Crystal & System & Method & Remark & Quadrupole coupling eQVzz/h of ⁶⁷Zn [MHz] \\
\hline
zinc oxide (ZnO) & Zn interstitial paired with N on the O site, charge +2, spin 1/2, about C1 symmetry, nucleus: Zn with 3 O at 1.85 to 2.20 Å, 1 N at 1.97 Å and 2 Zn at 2.48 to 2.67 Å, 1.97 Å from the atom with the most spin & r2SCAN on HSE06 geometries & the sign means little, as η is near 1 & 36.8 \\